At the r2SCAN meta-GGA level, NiPt₃ (#59) shows a mean Bader atomic volume of nickel of 10.0 Å³.